Task: estimate the MACE-MPA-0 (machine-learned potential) result for a Sc substitutional on Ge (ScGe) in Ti5Ge3 (No. 193) (1 in every 12 substituted).
Answer: energy of substitution 2.97 eV

Task: estimate the HSE06 result for Si substituting for Ga (next to 1 As and 3 P) in In4Ga2P3As3 (Pm) (1 in 4) (remark: doubtful: it includes the strain energy of another functional's geometry).
Answer: energy of substitution 1.71 eV

Q: What does PBEsol give for a Cd substitutional on Al (CdAl) in ordered In0.6Al0.4P (No. 12) (1 in every 6 substituted)?
A: The energy of substitution is 1.05 eV.

Q: What does PBEsol give for Al substituting for Zn (4-fold site) in Sr2Pt4Zn3Ga (C222) (1 in 9)?
A: The energy of substitution is -0.80 eV.

Task: estimate the r2SCAN result for Ir substituting for Al (next to 1 N) in Al6C3N2 (R-3m) (1 in 24).
Answer: energy of substitution 4.30 eV

Q: What does PBEsol give for a Hg substitutional on Zn (HgZn) in ZnCa5O6 (No. 12) (1 in every 4 substituted)?
A: The energy of substitution is 1.66 eV.

Task: estimate the OFR2 result for an In substitutional on Nb (InNb) in Nb4N5 (No. 87) (1 in every 16 substituted) (remark: doubtful: it includes the strain energy of another functional's geometry).
Answer: energy of substitution 4.49 eV

Task: estimate the HSE06 result for an In substitutional on Pd (InPd) (site 2 of 3) in Al3Pd4La2Si (No. 115) (1 in every 16 substituted).
Answer: energy of substitution 1.19 eV

Q: What does GAM give for a Cd substitutional on Al (CdAl) in AlZn2Rh4Hf (No. 123) (1 in every 4 substituted) (remark: doubtful: it includes the strain energy of another functional's geometry)?
A: The energy of substitution is 2.15 eV.

Q: What does SevenNet-0 (machine-learned potential) give for Ta substituting for Sn in Ti3Sn (Pm-3m) (1 in 8)?
A: The energy of substitution is 1.70 eV.

Task: estimate the PBEsol result for a Co substitutional on Al (CoAl) in manganese aluminum (MnAl) (No. 221) (1 in every 16 substituted).
Answer: energy of substitution 0.63 eV

Q: What does HSE06 give for a Li substitutional on Ti (LiTi) in ramsdellite titania (No. 62) (1 in every 8 substituted)?
A: The energy of substitution is 10.25 eV.

Q: What does MACE-MPA-0 (machine-learned potential) give for a Si substitutional on Ge (SiGe) in HfGe (No. 225) (1 in every 16 substituted)?
A: The energy of substitution is 0.06 eV.

Task: estimate the r2SCAN result for a S substitutional on O (SO) (next to 6 Cd) in ordered Cd0.8Hg0.2O (No. 12) (1 in every 15 substituted).
Answer: energy of substitution 1.69 eV

Task: estimate the r2SCAN+SOC result for a Ba substitutional on Sr (BaSr) (site 2 of 2) in Al3ZnSr2 (No. 8) (1 in every 8 substituted) (remark: doubtful: it includes the strain energy of another functional's geometry).
Answer: energy of substitution 0.19 eV

Task: estimate the LDA result for an In substitutional on Sn (InSn) (site 1 of 4) in Sn4GeS4Se (No. 8) (1 in every 12 substituted) (remark: doubtful: it includes the strain energy of another functional's geometry).
Answer: energy of substitution 0.21 eV